Simulation summary

Within r2SCAN+rVV10, SbSc2Te in R-3m is found to have a quadrupole coupling size (Sb) of 5.83 MHz, a highest NQR line (Sb) of 1.75 MHz, a field gradient Vzz (Te) of -0.15 ×10²¹ V/m² and a field gradient's asymmetry (Te) of 0.00. CsS4Ta2 in Pnnm was studied in r2SCAN+rVV10, where its quadrupole coupling size (Ta) equals 706 MHz and its highest NQR line (Ta) equals 148 MHz. Within r2SCAN+rVV10, CuI in P4/nmm is found to have a quadrupole coupling size (I) of 230 MHz and a highest NQR line (I) of 69.1 MHz. C10H10Br2HgN6O2 in P-1 was studied in r2SCAN+rVV10, where its quadrupole coupling size (Br) equals 235 MHz and its highest NQR line (Br) equals 122 MHz. Within r2SCAN meta-GGA, Ga2La8Zn in C2/m is found to have a quadrupole coupling size (Ga) of 7.93 MHz and a highest NQR line (Ga) of 4.00 MHz. CrO4Ti in P2/c was studied in r2SCAN+U, where its quadrupole coupling size (Ti) equals 17.2 MHz and its highest NQR line (Ti) equals 3.49 MHz. Within r2SCAN meta-GGA, Ga2La8Ni in C2/m is found to have a quadrupole coupling size (Ga) of 13.0 MHz and a highest NQR line (Ga) of 7.21 MHz. Br2Cl6I3Sb in P-1 was studied in r2SCAN+rVV10, where its quadrupole coupling size (Br) equals 642 MHz and its highest NQR line (Br) equals 321 MHz.